First-principles data

[r2SCAN, of the electrons alone, at long wavelengths] LaMgNSe in No. 156: RI = 2.424, Δn = 0.184
[r2SCAN, of the electrons alone, at long wavelengths] Zn(SeCN)₂ in No. 92: RI = 1.740, Δn = 0.184
[r2SCAN, of the electrons alone, at long wavelengths] CuAlCl₄ in No. 82: RI = 1.694, Δn = 0.037
[r2SCAN, of the electrons alone, at long wavelengths] LuMgF₅ in No. 51: RI = 1.444, Δn = 0.013
[r2SCAN, of the electrons alone, at long wavelengths] Pr₆O₇Se₂ in No. 157: RI = 2.171, Δn = 0.010
[HSE06, of the electrons alone, at long wavelengths] Hg2WTe2O8 in P-1: RI = 1.884, Δn = 0.372
[r2SCAN, of the electrons alone, at long wavelengths] NaCdF₃ in No. 161: RI = 1.482, Δn = 0.003
[r2SCAN, of the electrons alone, at long wavelengths] RhSbS in No. 198: RI = 4.208, Δn = 0.000
[r2SCAN, of the electrons alone, at long wavelengths] Th2(CN2)N2 in Immm: RI = 2.173, Δn = 0.148
[r2SCAN, of the electrons alone, at long wavelengths] Na₃SbS₄ in No. 217: RI = 2.090, Δn = 0.000
[r2SCAN, of the electrons alone, at long wavelengths] CaF₂ in No. 225: RI = 1.480, Δn = 0.000; vs lab value: refractive index 1.434 (fluorspar, at 589 nm); CaF2 (Fm-3m): size of the birefringence 0.0025 (evaporated film, from columnar microstructure, optic axis normal to film)
[r2SCAN, of the electrons alone, at long wavelengths] YAgS₂ in No. 227: RI = 2.581, Δn = 0.000
[r2SCAN, of the electrons alone] Cs₂AgCl in No. 123: RI = 2.184, Δn = 0.341
[PBEsol, of the electrons alone] RbNaMg2F6 in I4mm: RI = 1.450, Δn = 0.001
[r2SCAN, of the electrons alone, at long wavelengths] NaTaO₂ in No. 160: RI = 2.626, Δn = 1.123
[r2SCAN, of the electrons alone, at long wavelengths] Na2TeO3 in Cc: RI = 1.809, Δn = 0.108
[r2SCAN, of the electrons alone, at long wavelengths] Na2ThF6 in P321: RI = 1.512, Δn = 0.047
[r2SCAN, of the electrons alone, at long wavelengths] BiPaO₄ in No. 123: RI = 2.534, Δn = 0.088
[r2SCAN, of the electrons alone, at long wavelengths] BeTiO₃ in No. 26: RI = 1.937, Δn = 0.300
[r2SCAN, of the electrons alone, at long wavelengths] Zr₅Ti₉S₂₈ in No. 10: RI = 3.479, Δn = 1.262
[r2SCAN, of the electrons alone] FeZrS in No. 216: RI = 4.404, Δn = 0.000
[r2SCAN, of the electrons alone, at long wavelengths] CaSnO3 in R3c: RI = 1.975, Δn = 0.027
[r2SCAN, of the electrons alone, at long wavelengths] Ca₆Ti₅GeO₁₈ in No. 14: RI = 2.309, Δn = 0.017
[r2SCAN, of the electrons alone, at long wavelengths] β-TeO₃: RI = 2.130, Δn = 0.112